Simulation summary

compound & symmetry & theory & result \\
\hline
hexagonal Sn$_3$Ir$_2$CoSc$_3$ & #189 & r2SCAN & occupation n_5s per Sn atom 1.4; occupied Sn 5s band center relative to the Fermi level -8.04 eV; occupation n_5p per Sn atom 3.0; occupied Sn 5p band center relative to the Fermi level -3.33 eV \\
NiAuAs4 & P21/c & r2SCAN & occupation n_3d per Ni atom 8.7; occupied Ni 3d band center relative to the Fermi level -2.78 eV; occupation n_5d per Au atom 9.3; occupied Au 5d band center relative to the Fermi level -5.83 eV; occupation n_4s per As atom 1.8; occupied As 4s band center relative to the Fermi level -11.23 eV \\